{"compound": "alpha-quartz SiO2", "space_group": "P3221", "system": "B on Si's site next to interstitial Na, charge +1, C1 symmetry", "method": "HSE06 at r2SCAN's lattice", "mean distance from B to 3 O neighbours (for the defect's B) [Å]": 1.364}